Computed values

| formula | system | method | remark | net growth per cycle (GPC) of Ru at 100 °C [atoms/nm²] |
|---|---|---|---|---|
| thermal ALD Ru on Ru(0001), pulse sequence Ru(CH2CHCHCH2)(CO)3 → O3 → H2 | doses: 10 Pa for 2 s then 100 Pa for 10 s then 100 Pa for 10 s, with 5 s purges | a mean-field microkinetic model on optB88-vdW//rev-vdW-DF2 (worse than guessing on published processes) | this model missed its lab check; the precursor already loosens a ligand as it lands; the model has no sink for the precursor's carbon, so any that stays limits growth; self-limited growth, with solid RuO2 favoured; the cycles swing, perhaps falsely, and their mean is taken | 0.82 |